PBEsol gives zinc-blende SnGe a volume of 28.8 Å³/atom.

PET-OMAD-S (machine-learned potential) predicts that SnSi4C5 [R3m] has an elastic constant C44 of 118.3 GPa, a Poisson's ratio (Hill average) of 0.202, a Vickers hardness (empirical estimate) of 21.50 GPa, a longitudinal speed of sound in a polycrystal of 9.480 km/s, a transverse speed of sound in a polycrystal of 5.795 km/s and an elastic Debye temperature of 846.4 K.

r²SCAN predicts that CdIn2GeO6 [#187] has a density of states within about 0.2 eV of the Fermi level of 0.078 states/eV per atom.

PBEsol gives CaPbTi2O6 [#99] (-1.2% uniaxial strain along [110]) a volume of 12.1 Å³/atom.

PBE+D3(BJ) predicts that In2GaAl2As5 [R3m] (-2% biaxial strain in the (11-20) plane) has a volume of 24.5 Å³/atom.

MACE-MPA-0 (machine-learned potential) predicts that Pb2GeSSe2 [#71] has a shear modulus (Hill average) of 23.93 GPa, a Young's modulus (Hill average) of 62.01 GPa, a Poisson's ratio (Hill average) of 0.295, a longitudinal speed of sound in a polycrystal of 3.442 km/s, a transverse speed of sound in a polycrystal of 1.854 km/s and an elastic Debye temperature of 205.6 K.

PBEsol gives wurtzite MgO [P63mc] an elastic constant C33 of 105.1 GPa, an elastic constant C44 of 61.55 GPa, a Poisson's ratio (Hill average) of 0.339, a longitudinal speed of sound in a polycrystal of 7.716 km/s, a transverse speed of sound in a polycrystal of 3.811 km/s and an elastic Debye temperature of 559.0 K. When MgO (Fm-3m) is measured, the Poisson's ratio is 0.18 (298 K) and the Debye temperature is 941 K. When MgO (periclase, Fm-3m) is measured, the longitudinal speed of sound is 9.661 km/s (polycrystal, 298 K, ultrasonic interferometry) and the transverse speed of sound is 6.01 km/s (298 K, isotropic average from elastic moduli).

PBEsol gives Sr3HfSnO7 [#107] (+2.25% biaxial strain in the (001) plane) a hole mass (harmonic mean over directions) of 1.354 m_e, an energy relative to the unstrained cell of 11.91 meV/atom and a mean in-plane stress, positive in tension of 5.858 GPa.

vdW-DF2 gives calcium lanthanum sulphide [#122] (+2% biaxial strain in the (001) plane, other dimensions held) a hole mass (harmonic mean over directions) of 0.857 m_e.

r2SCAN+rVV10 predicts that LuFe2B2 [I4/mmm] has a density of states within about 0.2 eV of the Fermi level of 0.305 states/eV per atom, a spin polarisation near the Fermi level of 21.57 % and a largest spin moment on one atom of 1.872 μB.

MACE-MPA-0 (machine-learned potential) gives Co4GeSi3 [#146] (-2% uniaxial strain along [1-100]) a volume of 11.0 Å³/atom.

PBEsol gives AlBiO4 [#113] (on the lattice of AlNbO4) (remark: doubtful) a calculated smallest direct gap of 1.104 eV.